Calculated properties

amorphous indium zinc oxide with an atomic In:Zn ratio of 1:5, O atom (bonded to 1 In and 3 Zn at 1.95 to 2.22 Å), defect-free, quenched sample 3 / r2SCAN with semicore states (remark: such values missed their lab check; a learned potential made the glass) / quadrupole coupling C_Q of ¹⁷O -2.15 MHz
monoclinic HfO₂, silicon substitutional on hafnium paired with a silicon substitutional on hafnium, charge +1, spin 1/2, about C1 symmetry, nucleus: Si with 4 O at 1.65 to 1.71 Å, part of the defect, 3.2 Å from the atom with the most spin / PBEsol on HSE06 geometries / net spin on the atom (in its Voronoi cell) 0.000 electrons
the aqueous cleavage of the Si-N bond of Si(NHSiH3)2(NH2)-NHSiH3 (a cluster model of silicon nitride) by HF2⁻ with NH4⁺, 3 further explicit waters, etchant at 1 mol/L, its parts already together, associative path / PBE0-D3(BJ)/SMD//B3LYP-D4 (remark: this method missed its lab check; the change with temperature is unreliable; probably overstates the barrier, as another protonated group would leave first; ωB97M-V's Si-N barriers are far below those from measured etch rates) / log10 of the Eyring rate per bond in s⁻¹ (80 °C, 1 mol/L of preassociated etchant) 6.4
interstitial H near the interface of pseudomorphic Ge on Si(001), 5.8 Å into the Ge from interface 1, bonded to 2 Ge at charge +1, bonded to 1 Ge at charge -1 / HSE06 (remark: one site in one model; a metastable level; a charge may be bound only by the small cell; this method missed its lab check) / vertical level above valence band of Ge (charge 0 to +1) 0.22 eV / relaxation energy after the vertical transition (charge 0 to +1) 0.02 eV / mass-weighted displacement ΔQ between the charge states (+1/0) 0.9 amu^½ Å
amorphous Ga2O3, Ga atom (bonded to 4 O at 1.82 to 1.90 Å), defect-free, quenched sample 7 / r2SCAN with semicore states (remark: such values missed their lab check; a learned potential made the glass) / quadrupole coupling C_Q of ⁷¹Ga 22.3 MHz
the reaction Cu(P(CH3)3)(acac)* → Cu(CH3C(O)CHC(CH2)O)(P(CH3)3)* + H* on Al-terminated θ-CuAl2(001) precovered with 21.9 Cu per nm², 1.83 nm² cell, acac: acetylacetonate / RPBE//rev-vdW-DF2 (remark: the surface itself rearranges; counts from the reactant's rearranged layer; the top may be too high, as its layer is in a higher form than the reactant's; the layer is metastable; the clean surface was searched harder than the layer; it binds differently on the clean surface) / energy of the transition state less that on the clean surface, both relative to the gas 0.83 eV
cubic Al₃Sc [Pm3̄m, cubic], rhenium diffusion by exchange with a vacancy, on Al's site, paired with a vacancy of Al / r2SCAN / Bader charge of Re (in the lowest state) -3.41 e / magnetic moment of Re (in the lowest state) 0 μB / relaxation volume (in the lowest state) -2.5 Å³ / shortest Re-Al distance (in the lowest state) 2.75 Å / shortest Re-Sc distance (in the lowest state) 2.86 Å
*(CH₃)₂NNH₂ → *CH₃N(CH₂)NH₂ + *H on Mo(110) predosed with chlorine to 8.0 atoms nm⁻², 1.12 nm² cell / RPBE//rev-vdW-DF2 (remark: the barrier may be too high, as the path starts above the reactants' lowest state) / energy of the transition state relative to the gas-phase reactant 2.39 eV / energy of the transition state less that on the clean surface, both relative to the gas 2.37 eV
Si diffusion along the coincidence interface of Ir(111) with N-terminated TiN(111), matched at 16:13 surface cells, rotated by 13.9°, TiN strained by 0.8% and 0.8% / r2SCAN (remark: this method missed its lab check; an idealized interface) / activation energy including any defect formation (along [-101]) 1.78 eV / activation energy including any defect formation (along [1-21]) 1.78 eV / activation energy in the easiest direction minus the bulk's -1.44 eV / activation energy in the easiest direction minus the bulk's, plus the segregation energy -2.85 eV
monoclinic Al₇BN₈ [Cm, monoclinic], gold interstitial, an ordered alloy / G₀W₀@r2SCAN + r2SCAN relaxation energies (remark: a lower state may be missing; spin-orbit coupling matters here, and is left out; less sure for a partly filled d or f shell; the carriers may be the host's own; a charge may not be stable; the host's gap may be too narrow; not converged with the cell's size; not checked against measurements) / transition level above valence band (-2/-3) 4.92 eV
bare (11̄02) surface of α-Al₂O₃, ordered monolayer of the carboxylic acid C9H18O2 (R-COOH → RCOO* + H*, R = octyl, H* on a surface anion), 4.11 molecules per nm², 1 per cell / r2SCAN+rVV10 on rev-vdW-DF2 geometries (remark: not checked against measurements) / reaction energy per molecule (from the uncoated surface and the gas, negative if favourable) -3.83 eV
surface reaction CoH(PF₃)₄* + H* ⟶ Co(PF₃)₄* + H₂* on the Co/Si-terminated CoSi₂(110) slab / rev-vdW-DF2 (remark: this method missed its lab check) / activation barrier from the separately adsorbed reactants 0.67 eV